## ZnCd3Te2Se2 (Amm2), -3.6% uniaxial strain along [001], other dimensions held
GGA-PBEsol results
m_h* (harmonic average over directions): 0.166 mₑ
energy relative to the unstrained structure: 8.185 meV per atom
uniaxial tensile stress (negative in compression): -2.281 GPa